Calculated properties

Task: estimate the HSE06 result for BaMg4Ga2Si (space group P4/mmm).
Answer: density of states within about 0.2 eV of the Fermi level 0.292 states/eV per atom

Q: What does r2SCAN give for Sn5C3Si2 (space group Cm)?
A: The density of states within about 0.2 eV of the Fermi level is 0.106 states/eV per atom.

Task: estimate the HSE06 result for HfTiGe (space group I4/mmm) (remark: without LO-TO splitting).
Answer: top optical phonon 340 cm-1

Task: estimate the PET-OMAD-S (machine-learned potential) result for TiNb3 (space group P4/mmm) (remark: without LO-TO splitting).
Answer: top optical phonon 221 cm-1